DFT results

ωB97M-V//ωB97X-D3(BJ) predicts that the gas-phase reaction Hf(CH3O)(MeCp)2(CH3) + C6H5OH → Hf(OC6H5)(CH3O)(MeCp)(CH3) + MeCpH (second reactant: a molecular model of a phenolic hydroxyl; surface modeled: an oxidised carbon mask, or a resist; MeCpH: 1-methylcyclopentadiene) (remark: not checked against measurements) has a reaction enthalpy at 298 K of -9.1 kJ/mol, a Gibbs energy of reaction at 100 °C and 1 bar of -21.1 kJ/mol, a Gibbs energy of reaction at 200 °C and 1 bar of -22.9 kJ/mol, a Gibbs energy of reaction at 300 °C and 1 bar of -24.5 kJ/mol and a Gibbs energy of reaction at 400 °C and 1 bar of -25.8 kJ/mol.
rev-vdW-DF2//r2SCAN+rVV10 gives SiH4 adsorbed on amorphous Al2O3 with 7.2 OH per nm² (coverage 0.90 per nm², intact) (remark: not checked against measurements; one small patch, and a learned potential made the glass; the surface is metastable, as it has a lower form; a bond of the surface opens) an adsorption energy (negative if bound) of -0.36 eV.
r2SCAN ΔSCF predicts that a Zr atom (bonded to 4 O at 2.19 to 2.31 Å and 1 Ti at 2.97 Å; 2.5 Å into the orthorhombic Hf0.5Zr0.5O2 from the electrode's outer plane that the polarization points towards) in a stack of TiN(111)/o-Hf₀.₅Zr₀.₅O₂/TiN(111) capacitor (remark: atoms' shifts narrowly missed their lab check; one small model of the interface; the stack's own moments are left out; a final state screened by an electron from the metal, up to 1 eV under the poorly screened one; the oxide's binding energies are probably too high) has a difference of the Zr 3d binding energy from that of gaseous ZrF4 (the solid's counted from the Fermi level, and the gas's from the vacuum level) of -11.39 eV.
ωB97M-V//ωB97X-D3(BJ) gives the gas-phase dissociation AlCl(NCO) → Al(NCO) + Cl (remark: not checked against measurements) a bond dissociation energy at 0 K of 2.90 eV.
LAK on r2SCAN geometries predicts that an O atom (bonded to 2 In and 2 Zn; 3.03 Å from the defect) at an O vacancy (charge 0; the missing O was bonded to 4 In; nearest metals In at 1.7 Å, In at 1.9 Å, In at 2.4 Å, In at 2.7 Å and In at 3.5 Å) in amorphous mixed oxide of indium, gallium and zinc in the atomic proportions 4:1:1 (remark: such values missed their lab check; a learned potential made the glass; the sign means little, as η is near 1) has a quadrupole coupling C_Q of ¹⁷O of 3.53 MHz.
HSE predicts that a Cd atom occupying a Si lattice site in α-quartz silica (lowest formation energy configuration for each q) (remark: the supercell may bias an open shell's anisotropy; it may have changed its form; not checked against measurements) has a change in formation energy at +2% biaxial strain in the (001) plane (charge -1, Fermi level at the valence band top) of -306 meV.
a collision-limit estimate on r2SCAN-D4//PBE0-D3(BJ) gives the gas-phase reaction Te(SiMe3)Cl → TeCl + SiMe3 (remark: not checked against measurements; spin-orbit coupling is treated only roughly) a log10 of an upper bound on the high-pressure rate constant in s⁻¹ (200 °C) of -10.7, a log10 of an upper bound on the high-pressure rate constant in s⁻¹ (300 °C) of -5.7 and a log10 of an upper bound on the high-pressure rate constant in s⁻¹ (400 °C) of -2.2.
HSE06 on r2SCAN geometries gives an H atom (neighbours Ga at 1.84 Å (which has 5 O); nearest O at 2.57 and 2.64 Å; H at 0.884 Å) at an O vacancy holding two H (charge +1; as H2; the missing O was bonded to 3 Ga; nearest metals Ga at 2.2 Å, Ga at 2.2 Å, Ga at 2.5 Å, In at 3.5 Å and Ga at 3.7 Å) in amorphous indium gallium oxide with an atomic In:Ga ratio of 1:5 (remark: not checked against measurements; a learned potential made the glass; it may ionize in a larger cell; this form is never the stable one in HSE06) an isotropic ¹H hyperfine coupling of 177 MHz, a principal ¹H hyperfine value (smallest in size) of 162 MHz, a principal ¹H hyperfine value (middle in size) of 162 MHz and a principal ¹H hyperfine value (largest in size) of 206 MHz.
GGA-PBEsol gives 2-atom Ta nucleus on a substrate-free MoS₂ monolayer with one S vacancy for every 16 top S sites (most stable configuration found, no reaction with the surface) (remark: the same calculation in r2SCAN+rVV10 missed its lab check; rests on an intact structure that is metastable against reacting with the surface; the program warned about an electronic state; the flat form isn't level) an energy per atom relative to the bulk metal of 2.50 eV and a binding energy per atom against free atoms (positive if bound) of 6.43 eV.
DFT-LDA predicts that wurtzite-structure Al₀.₆₇Sc₀.₃₃N with 8.33% of its cation sites occupied by Ga ((0001) film, ε_xx = ε_yy = +3%, single SQS cell (Al₂₈Sc₁₆Ga₄N₄₈)) (remark: not checked against measurements) has a lattice constant a of 3.345 Å and a lattice constant c of 4.696 Å.
LAK on r2SCAN geometries predicts that an O atom (bonded to 1 In, 1 Ga and 1 Zn; 3.45 Å from the defect) at an O vacancy (charge 0; the missing O was bonded to 2 In and 2 Zn; nearest metals In at 1.4 Å, Zn at 1.8 Å, In at 2.4 Å, Zn at 2.8 Å and In at 3.8 Å) in a-InGaZnO₄ (remark: such values missed their lab check; a learned potential made the glass) has a quadrupole coupling C_Q of ¹⁷O of 5.35 MHz.
TASK predicts that a C dangling bond back-bonded to three Si atoms near the Al₂O₃/4H-SiC(0001) interface (1.1 Å inside 4H-SiC from interface 2, Al₂O₃/4H-SiC on the (0001̄) C face) (remark: one site in one model; one charge is only metastable; the same calculation in HSE06 failed its lab check) has a transition level above valence band of 4H-SiC (+1/0) of -0.37 eV.
ωB97M-V//r2SCAN+rVV10 gives the etch step (*Si)3SiF + HF(g) + H2O(g) → (*Si)2SiF2 + *SiH + H2O(g) (HF breaking the Si-Si back bond, with H2O as the proton's relay) on Si(111) whose top-layer Si atoms each carry one H (1.15 nm² surface cell) (remark: r2SCAN+rVV10 missed its lab check on barriers; a lower path may exist; other bonds change too) an activation barrier (from the adsorbed state) of 2.18 eV, a transition-state energy (relative to the separated reactants) of 1.42 eV and a reverse barrier (from the adsorbed products) of 2.27 eV.
r²SCAN gives Pca2₁ HfO₂ with Zr on 75% of cation sites, the dopants filling neighbouring cation planes one after another along a (no external stress, supercell composition Zr₂₄Hf₈O₆₄) (remark: not checked against measurements) a mean optical permittivity of 4.96.
r²SCAN predicts that O-deficient, Sc-doped monoclinic Hf₀.₅Zr₀.₅O₂ (P21/c), 6.25% of cation sites holding Sc and 1.56% of O sites empty for charge neutrality (epitaxially strained to the (001) plane of the polar phase at -1% biaxial strain, in its own lowest-energy orientation, single Hf₁₅Zr₁₅Sc₂O₆₃ SQS) (remark: not checked against measurements) has a shortest edge of the pseudocubic cell of 5.000 Å, a middle edge of the pseudocubic cell of 5.204 Å and a longest edge of the pseudocubic cell of 5.339 Å.
r²SCAN predicts that Cl substituting for Si at the metastable form of the coincidence interface of tetragonal MoSi2(110) with O-terminated α-quartz SiO2(0001) (substituting for Si 0.5 Å from the interface plane, towards the SiO2, one solute atom per 1.59 nm², matched at 9:7 surface cells, rotated by 19°, SiO2 strained by 4.4% and 4%) (remark: not checked against measurements; an idealized interface, with no sites tried inside the SiO2; the partner has distorted; the clean interface may be only metastable; the host has moments that may be an artifact; the solute relaxes over 1 Å off that site) has a segregation energy from a substitutional site in bulk MoSi2 (negative if bound) of -4.13 eV.
PBE0-D3(BJ)//ωB97X-D3(BJ) predicts that the gas-phase dissociation SiMe(OH)3 → SiMe(OH)2 + OH (remark: not checked against measurements) has a bond dissociation energy at 0 K of 5.57 eV.
RPBE//rev-vdW-DF2 predicts that the reaction (CH3)3CNH2* → CH3C(CH2)(CH3)NH2* + H* on W(110) (remark: not checked against measurements) has a reaction energy (each species adsorbed separately) of -0.38 eV.
PW6B95-D3(BJ)//ωB97X-D3(BJ) predicts that the gas-phase oxidative addition Mo(CH2CHCH2)Cp(CO) + CH3OH → MoH(CH2CHCH2)(CH3O)Cp(CO) (remark: the same calculation in ωB97M-V missed its lab check on activation energies; part of the path wasn't followed, so the barrier may be higher) has an activation enthalpy at 298 K (from separated reactants, singlet path) of 9.4 kJ/mol.
transition-state theory on r2SCAN+rVV10 gives the reaction Ru(tmm)(CO)3 → Ru(tmm)(CO)2* + CO (Ru(tmm)(CO)3 = tricarbonyl(trimethylenemethane)ruthenium) at a full inhibitor layer of aniline (bound by aniline + OH* → C6H6N* + H2O; 4.2 per nm²), less one molecule per cell, on amorphous HfO₂ with 6.7 OH/nm² (1.19 nm² supercell, gas pressure 10 Pa) (remark: not checked against measurements; from a constrained structure, not a true saddle; one patch of a glass that a learned potential made; with estimated vibrations) a log10 of the net rate per site in s⁻¹, ignoring competing reactions (150 °C) of -23.1, a log10 of the net rate per site in s⁻¹, ignoring competing reactions (250 °C) of -18.8 and a log10 of the net rate per site in s⁻¹, ignoring competing reactions (350 °C) of -15.8.
RPBE//r2SCAN+rVV10 predicts that the reaction SnH3* + H* → SnH2* + H2(g) (elimination from an adsorbed fragment; the group's H leaves with the other site's H) at neighbouring atoms of two dimers in one row (Ge-SnH3 and Ge-H) on otherwise hydrogen-terminated Si(001) 2x1 surface (2.36 nm² surface cell) (remark: not checked against measurements; its electronic state is in doubt; the path's product lies well above the lowest) has a reaction energy (to the adsorbed products, before desorption) of 1.50 eV and a desorption energy of the gaseous product of -0.03 eV.
r2SCAN+rVV10 gives a free-standing (-111) film of 6 cation layers cut from monoclinic (P21/c) Hf0.5Zr0.5O2 (Hf and Zr in alternate planes, bare, doped with 2 Y for Hf and 1 O vacancy per 44 Å² cell, dopants in the second cation layer) (remark: not checked against measurements; includes a move of the O vacancy to the surface) a mean effective coordination number of Y of 6.65, a mean bond length of Y of 2.268 Å, a mean Bader charge of Y of 2.23 e, a shortest distance from Y to Y of 3.38 Å, a shortest distance from Y to O vacancy of 4.64 Å and a mean change in the bond vectors far from the dopants of 0.06 Å.
r²SCAN gives tetragonal (P42/nmc) ZrO2 with La on 6.25% of the cation sites and compensating vacancies on 1.56% of the O sites (clamped to the polar phase's (111) plane at +1% biaxial strain, in its own lowest orientation, one quasi-random Zr30La2O63 cell) (remark: the same calculation in r2SCAN+rVV10 missed its lab check; the tetragonal cell is distorted, and is tetragonal only on average) a mean static permittivity (at fixed strain) of 40.8, a static permittivity normal to the film (at fixed strain, with its fourfold axis at about 55° to the film's normal) of 32.3, a lowest principal static permittivity (at fixed strain) of 21.6, a middle principal static permittivity (at fixed strain) of 39.7 and a highest principal static permittivity (at fixed strain) of 61.2.
r²SCAN gives a vacancy on the Si sublattice neighboring a Ge atom occupying a Si lattice site in β-silicon nitride (charge state -2, at the N site with 3 Si neighbors at 1.73 Å) (remark: such values missed their lab check) an initial-state N 1s binding-energy shift from the perfect crystal (one atom 1.3 Å from the defect's centre) of 0.40 eV, an initial-state N 1s binding-energy shift from the perfect crystal (one atom 2.2 Å from the defect's centre) of -0.68 eV, an initial-state Si 2p binding-energy shift from the perfect crystal (one atom 2.3 Å from the defect's centre) of -0.60 eV, an initial-state N 1s binding-energy shift from the perfect crystal (mean over 2 atoms 2.6 Å from the defect's centre) of -0.90 eV, an initial-state N 1s binding-energy shift from the perfect crystal (one atom 2.7 Å from the defect's centre) of 0.65 eV and an initial-state N 1s binding-energy shift from the perfect crystal (mean over 2 atoms 2.9 Å from the defect's centre) of -3.36 eV.